Calculated properties

With DFT-HSE06, we obtain for InAuNiSn (P3m1) ((11-20) in-plane biaxial strain of +0.75%) (remark: doubtful) an elastic strain energy of 0.912 meV atom⁻¹.